Formula	System	Theory	Remark	Energy of segregation from the most favorable bulk Ru site (negative for exothermic segregation) [eV]
interstitial S at the asymmetric 70° grain boundary (10 -6 -4 1)/(8 -6 -2 -9) in hcp Ru	site ranked 11 of 76 from the most stable by a learned potential, 0.99 solute atoms per nm²	RPBE	not checked against measurements	-2.39